Simulation summary

r2SCAN meta-GGA gives Mg4V2O9 (space group #165) an rms thermal displacement of Mg atoms parallel to c at 298 K of 0.082 Å, a root mean square atomic displacement (Mg, ⊥ c, 298 K) of 0.074 Å, an rms thermal displacement of V atoms parallel to c at 298 K of 0.058 Å, a root mean square atomic displacement (V, ⊥ c, 298 K) of 0.075 Å, an rms thermal displacement of O atoms parallel to c at 298 K of 0.081 Å and a root mean square atomic displacement (O, ⊥ c, 298 K) of 0.072 Å.
r2SCAN meta-GGA predicts that stannite Cu2ZnGeS4 has an rms thermal displacement of S atoms parallel to c at 298 K of 0.088 Å and a root mean square atomic displacement (S, ⊥ c, 298 K) of 0.090 Å.
r2SCAN meta-GGA gives CuAl2O4 (space group #8) a √⟨u_a²⟩ of O at 298 K of 0.068 Å, a root-mean-square displacement of oxygen atoms along b at 298 K of 0.069 Å and an rms thermal displacement of O atoms parallel to c at 298 K of 0.069 Å.
r2SCAN+U gives Y5Co2O12 (space group #1) a √⟨u_a²⟩ of O at 298 K of 0.070 Å, a root-mean-square displacement of oxygen atoms along b at 298 K of 0.071 Å and an rms thermal displacement of O atoms parallel to c at 298 K of 0.075 Å.